DFT results

[DFT-PBE] cubic strontium hafnate, at 5 gigapascals (remark: doubtful): lowest zone-center optical phonon frequency (negative if imaginary) = -31.26 cm⁻¹
[DFT-PBEsol] KAlRu2O6 (space group Imm2), -1% biaxial strain in the (001) plane (remark: doubtful: the average over energy may be far from the value at the Fermi level itself, and can even change the other way): N(E) within ~0.2 eV of EF = 0.639 states/eV per atom
[DFT-PBE] TaNb2W4Al (space group P4/mmm), +2.4% biaxial strain in the (110) plane: N(E) within ~0.2 eV of EF = 0.936 states/eV per atom, strain energy = 16.43 meV per atom, mean in-plane normal stress in the tension-positive convention = 6.207 GPa
[DFT-PBEsol] Cd₂HgTe₃ (space group I-4m2), under biaxial strain of -1.6% in the (001) plane (remark: doubtful: the gap is so narrow that the bands may be crossed or inverted): theoretical smallest valence-to-conduction band gap at the same k-point = 0.103 eV
[DFT-r2SCAN] Ag₂HgSiTe₄ (space group I-42m): theoretical E_gap = 0.19 eV
[PBE+D4] KHgBr3 (space group R-3c): atomic volume = 32.7 Å³ per atom
[TPSS] Pr3InN (space group Pm-3m): N(E) within ~0.2 eV of EF = 2.807 states/eV per atom, spin polarization near EF = 80.12 %, maximum site-projected spin moment = 2.012 Bohr magnetons
[MACE-MPA-0 (machine-learned potential)] MnCoSn4 (space group I422), +1.5% biaxial strain in the (110) plane: atomic volume = 19.9 Å³ per atom
[DFT-PBEsol] HfSn3O8 (space group Pmmm), +4.5% biaxial strain in the (010) plane: distance from Sn to its farthest first-shell neighbor = 2.182 Å, lattice strain perpendicular to the (010) planes = -1.775 %
[DFT-PBEsol] Ge₄S₄SeTe₃, two-dimensional structure (remark: doubtful): vacuum work function = 4.76 eV
[LDA+SOC] ordered ZrS₁.₅Se₀.₅, two-dimensional structure: theoretical smallest valence-to-conduction band gap at the same k-point = 0.929 eV
[DFT-r2SCAN] HfZr2N3 (space group P-3m1): N(E) within ~0.4 eV of EF = 0.314 states/eV per atom
[DFT-PBEsol] BaLaLiO₆Te (space group F-43m), at 4 gigapascals: atomic volume = 12.2 Å³ per atom
[HSE06@PBE] Pb2BiNbO6 (space group Pmm2): theoretical E_gap = 2.40 eV
[rigid-ion Morse (force field)] ordered Mg₀.₅Zn₀.₅O (space group Cm), ordered Cm structure with 50% unlike-atom pairs: atomic volume = 11.8 Å³ per atom
[PBE+U] Cu₃Eu₂Ga₅ (space group P-4m2): atomic volume = 19.6 Å³ per atom
[PET-OMAD-S+D3(BJ) (machine-learned potential)] MgO₂Sn (space group P4mm): atomic volume = 15.7 Å³ per atom
[DFT-PBE] Ag₉InSbSn (space group P4mm): ΔEf = -0.01 eV/atom
[DFT-PBE] CoFe₂NiPd₂ (space group Amm2), +3% [010] uniaxial strain: atomic volume = 13.0 Å³ per atom
[DFT (LDA)] rock-salt vanadium carbide (space group Fm-3m): crystal density = 6.098 g/cm3, mean nearest-neighbor separation = 2.047 Å, lattice constant a = 4.093 Å, mean distance d_avg of the 6 nearest atoms from the V site = 2.047 Å; vs experimental value: density 5700 kg/m³, a = 4.18 Å (NaCl type)
[DFT-r2SCAN] K₂ZrO₃ (potassium zirconate) (space group Pnma), +4.5% shear, axes [001] and [010]: theoretical smallest valence-to-conduction band gap at the same k-point = 4.369 eV
[EAM (force field)] Ni₄Pt (space group R-3m): B0 = 179 GPa
[DFT (LDA)] AlTaO4 (space group Pbcn), -1% biaxial strain in the (001) plane (remark: doubtful): reciprocal of the direction-averaged inverse hole effective mass = 1.447 mₑ
[DFT-PBEsol] SnP (tin monophosphide) (space group P-3m1): ΔEf = -0.01 eV/atom